Calculated properties

According to r²SCAN, the (001) monoclinic Y2PdGa surface (P2_1/m, no. 11) (outermost layer Y, subsurface Pd) has a Δz of surface Y (positive away from the slab center) of -0.23 Å.
At the r²SCAN level, the (11-20) hexagonal Ba3Ir(CN)3 surface (P6_3/m, no. 176) (outermost layer N (out of BaN), subsurface Ba, N, C, Ba (out of BaN) and BaCN) shows a direction-averaged surface stress (tensile positive) of 0.6 N/m.
At the HSE level, the nitrogen–nitrogen complex (N_O–N_O) in α-Al2O3 (remark: N_O–N_O(+4) may not be converged; the host may rearrange around N_O–N_O(+3); the host may rearrange around N_O–N_O(+4)) shows a (+4/+3) CTL above the VBM of 0.65 eV and a (+4/+3) CTL below the CBM of 7.45 eV.
According to r²SCAN, the (21-30) hexagonal ScF3 surface (P6/mmm, no. 191) (outermost layer a half layer of ScF, subsurface F) has a height of occupied surface states above the valence-band maximum (VBM) of 0.75 eV and a direction-averaged surface stress (tensile positive) of 0.6 N/m.
According to r²SCAN, the (001) surface of MoPt2Si3 (Pmc21) (ending in Si over MoPt2) has an E_vac − E_F of 4.9 eV.
According to r²SCAN with HSE06 band edges, a potassium antisite on the lithium site in cubic K2LiGaF6 (Fm-3m, no. 225) (remark: further charges may be stable) has a ZPL (e⁻ capture at q = +1) of 6.88 eV, a reorganization energy for electron capture by the q = +1 defect of 2.99 eV, a ⟨ħω⟩ (e⁻ capture, initial q = +1) of 49 meV, a lower bound on the Huang–Rhys factor S for electron capture in charge state +1 of 60.6, a classical CC-diagram barrier to nonradiative electron trapping by a defect of charge +1 of 1.27 eV and a PL band maximum ħω_max for radiative capture of a CBM electron in charge state +1 of 3.89 eV.
At the r²SCAN+U level, the (100) orthorhombic Ba2CrO4 surface (Pnma, no. 62) (outermost layer Ba, subsurface 3 O, Cr and BaO) shows a height of occupied surface states above the valence-band maximum (VBM) of 0.73 eV, an E_CBM − E_SS (lowest unoccupied surface state) of 0.13 eV and a direction-averaged surface stress (tensile positive) of 0.1 N/m.
According to r²SCAN, a random substitutional alloy of Co2MnSi0.25Sn0.75 (Fm-3m, no. 225) has a mean absolute spin magnetic moment within Co atomic spheres of 1.05 μB, a mean absolute spin magnetic moment within Mn atomic spheres of 3.29 μB, a mean absolute spin magnetic moment within Sn atomic spheres of 0.05 μB and a mean absolute spin magnetic moment within Si atomic spheres of 0.07 μB.